DFT results

ZrNiSn [P6_3mc]
functional: DFT (r2SCAN)
average Bader volume per Zr atom: 15.1 Å^3
average Bader volume per Ni atom: 16.8 Å^3
average Bader volume per Sn atom: 23.6 Å^3

Ca2Ag3GaGe4 [P-4m2]
functional: DFT (r2SCAN)
average Bader volume per Ca atom: 14.7 Å^3
average Bader volume per Ag atom: 22.1 Å^3
average Bader volume per Ga atom: 17.9 Å^3
average Bader volume per Ge atom: 22.6 Å^3

Ag3B6O10I [Pnma]
functional: DFT (r2SCAN)
average Bader volume per Ag atom: 21.9 Å^3
average Bader volume per B atom: 1.4 Å^3
average Bader volume per O atom: 14.4 Å^3
average Bader volume per I atom: 43.4 Å^3

TlH3F4 [R-3c]
functional: DFT (r2SCAN)
average Bader volume per Tl atom: 29.9 Å^3
average Bader volume per H atom: 0.9 Å^3
average Bader volume per F atom: 17.7 Å^3

TaNb2VTe8 [R3m]
functional: r2SCAN+rVV10
average Bader volume per Ta atom: 16.1 Å^3
average Bader volume per Nb atom: 15.9 Å^3
average Bader volume per V atom: 11.8 Å^3
average Bader volume per Te atom: 33.3 Å^3

MgPd2P [Pnma]
functional: DFT (r2SCAN)
average Bader volume per Mg atom: 6.0 Å^3
average Bader volume per Pd atom: 19.7 Å^3
average Bader volume per P atom: 16.5 Å^3

La3N2S [P-3m1]
functional: DFT (r2SCAN)
average Bader volume per La atom: 21.0 Å^3
average Bader volume per N atom: 17.3 Å^3
average Bader volume per S atom: 27.0 Å^3

CsYVBr6 [P312]
functional: r2SCAN+U+rVV10
average Bader volume per Cs atom: 39.4 Å^3
average Bader volume per Y atom: 14.7 Å^3
average Bader volume per V atom: 12.4 Å^3
average Bader volume per Br atom: 39.6 Å^3